{"formula": "ZrNbSb", "sg": "I4/mmm", "case": "+2% biaxial strain in the (100) plane, other dimensions held", "xc": "DFT (PBEsol)", "minimum optical phonon frequency ω_min at the Γ point (imaginary modes negative) [cm⁻¹]": 83.20}
{"formula": "Sr₂BeP₂ (strontium beryllium phosphide)", "sg": "Cmc2₁", "xc": "PET-OMat-S (machine-learned potential)", "minimum optical phonon frequency ω_min at the Γ point (imaginary modes negative) [cm⁻¹]": 73.98}
{"formula": "TiSi3C4", "sg": "R3m", "xc": "DFT (PBEsol)", "minimum optical phonon frequency ω_min at the Γ point (imaginary modes negative) [cm⁻¹]": 107.7, "mean electronic dielectric constant ε_∞": 10.32, "lattice thermal conductivity (κ_xx + κ_yy + κ_zz)/3 at 300 K [W/mK]": 125.1, "lattice thermal conductivity perpendicular to the c axis at 300 K [W/mK]": 167.4, "mean phonon thermal conductivity κ_ph at 300 K, excluding phonon-isotope scattering [W/mK]": 142.1, "polarization-averaged long-wavelength refractive index": 3.212}
{"formula": "Cu-Ag compound CuAg", "sg": "P6̄m2", "xc": "PET-OMAD-S (machine-learned potential)", "minimum optical phonon frequency ω_min at the Γ point (imaginary modes negative) [cm⁻¹]": 92.55}
{"formula": "Ca-Zr-Ir compound CaZr₂Ir₂", "sg": "I4/mmm", "xc": "HISS", "minimum optical phonon frequency ω_min at the Γ point (imaginary modes negative) [cm⁻¹]": 105.0}
{"formula": "cubic hafnium oxide", "xc": "DFT (r2SCAN)", "minimum optical phonon frequency ω_min at the Γ point (imaginary modes negative) [cm⁻¹]": 238.3}
{"formula": "MgHfO3", "sg": "C2/m", "xc": "DFT (PBEsol)", "minimum optical phonon frequency ω_min at the Γ point (imaginary modes negative) [cm⁻¹]": 64.83, "mean electronic dielectric constant ε_∞": 3.921, "polarization-averaged long-wavelength refractive index": 1.980}
{"formula": "Ag3Al", "sg": "Cmmm", "case": "on the lattice of Zn3Al", "xc": "hybrid DFT (HSE06)", "remark": "doubtful: it relaxed to a cell whose proportions differ from the given one's by over 8%", "minimum optical phonon frequency ω_min at the Γ point (imaginary modes negative) [cm⁻¹]": 39.24}
{"formula": "In4P3Sb", "sg": "Amm2", "case": "+0.75% biaxial strain in the (100) plane", "xc": "SOGGA", "minimum optical phonon frequency ω_min at the Γ point (imaginary modes negative) [cm⁻¹]": 34.01}
{"formula": "Nb-Pt-Al compound Nb₂PtAl₃", "sg": "Cmmm", "case": "-1% biaxial strain in the (001) plane", "xc": "hybrid DFT (HSE06)", "minimum optical phonon frequency ω_min at the Γ point (imaginary modes negative) [cm⁻¹]": 70.12}
{"formula": "NaLaSn₂O₆ (sodium lanthanum tin oxide)", "sg": "R3", "xc": "DFT (PBEsol)", "minimum optical phonon frequency ω_min at the Γ point (imaginary modes negative) [cm⁻¹]": 15.83, "mean electronic dielectric constant ε_∞": 4.610, "polarization-averaged long-wavelength refractive index": 2.147, "double refraction (n_e − n_o)": -0.040}
{"formula": "Mn5SSe3Te", "sg": "R3m", "xc": "SevenNet-l3i5 (machine-learned potential)", "remark": "not the ground state", "minimum optical phonon frequency ω_min at the Γ point (imaginary modes negative) [cm⁻¹]": 22.34}
{"formula": "V-Ru compound V₅Ru", "sg": "Cmmm", "case": "+1.5% biaxial strain in the (100) plane", "xc": "DFT (r2SCAN)", "minimum optical phonon frequency ω_min at the Γ point (imaginary modes negative) [cm⁻¹]": 208.2}
{"formula": "In₂GaAlSb₄ (indium gallium aluminum antimonide)", "sg": "I4̄", "xc": "DFT (r2SCAN)", "minimum optical phonon frequency ω_min at the Γ point (imaginary modes negative) [cm⁻¹]": 49.23, "lattice thermal conductivity (κ_xx + κ_yy + κ_zz)/3 at 300 K [W/mK]": 14.38, "lattice thermal conductivity perpendicular to the c axis at 300 K [W/mK]": 14.88, "lattice thermal conductivity in the c direction at 300 K [W/mK]": 13.38, "mean phonon thermal conductivity κ_ph at 300 K, excluding phonon-isotope scattering [W/mK]": 14.47}
{"formula": "Ta-Ti-Au compound TaTi₃Au₂", "sg": "Amm2", "xc": "PET-OMAD-S (machine-learned potential)", "minimum optical phonon frequency ω_min at the Γ point (imaginary modes negative) [cm⁻¹]": 62.81}
{"formula": "Li₂CsCl₂I", "sg": "P2₁/m", "xc": "DFT (r2SCAN)", "minimum optical phonon frequency ω_min at the Γ point (imaginary modes negative) [cm⁻¹]": 27.57, "mean electronic dielectric constant ε_∞": 2.569, "polarization-averaged long-wavelength refractive index": 1.603}
{"formula": "MnP-type tungsten phosphide", "sg": "Pnma", "case": "+4.5% biaxial strain in the (001) plane, other dimensions held", "xc": "hybrid DFT (HSE06)", "minimum optical phonon frequency ω_min at the Γ point (imaginary modes negative) [cm⁻¹]": 111.1}
{"formula": "Ni-Au-Cd compound NiAu₄Cd", "sg": "P4/mmm", "xc": "hybrid DFT (HSE06)", "minimum optical phonon frequency ω_min at the Γ point (imaginary modes negative) [cm⁻¹]": 52.15}
{"formula": "Rb₂KInBr₄ (rubidium potassium indium bromide)", "sg": "P2/m", "case": "+2% uniaxial strain along [001]", "xc": "DFT (r2SCAN)", "minimum optical phonon frequency ω_min at the Γ point (imaginary modes negative) [cm⁻¹]": 25.28, "mean electronic dielectric constant ε_∞": 2.927, "polarization-averaged long-wavelength refractive index": 1.711}
{"formula": "Mo₆AlGe (molybdenum aluminum germanide)", "sg": "Pm3̄", "xc": "DFT (PBEsol)", "minimum optical phonon frequency ω_min at the Γ point (imaginary modes negative) [cm⁻¹]": 144.7}
{"formula": "In₅GaSb₆ (indium gallium antimonide)", "sg": "P4̄m2", "xc": "DFT (r2SCAN)", "minimum optical phonon frequency ω_min at the Γ point (imaginary modes negative) [cm⁻¹]": 32.34, "lattice thermal conductivity (κ_xx + κ_yy + κ_zz)/3 at 300 K [W/mK]": 10.50, "lattice thermal conductivity perpendicular to the c axis at 300 K [W/mK]": 11.40, "mean phonon thermal conductivity κ_ph at 300 K, excluding phonon-isotope scattering [W/mK]": 10.57}
{"formula": "TiAgAl6", "sg": "P4/mmm", "xc": "HISS", "minimum optical phonon frequency ω_min at the Γ point (imaginary modes negative) [cm⁻¹]": 40.41}
{"formula": "chalcopyrite magnesium germanium phosphide", "case": "+2.25% shear strain between [100] and [001]", "xc": "PBEsol+D3(BJ)", "minimum optical phonon frequency ω_min at the Γ point (imaginary modes negative) [cm⁻¹]": 92.12}
{"formula": "Bi2O2Te", "sg": "I4/mmm", "case": "-0.8% biaxial strain in the (001) plane", "xc": "DFT (r2SCAN)", "minimum optical phonon frequency ω_min at the Γ point (imaginary modes negative) [cm⁻¹]": 36.27}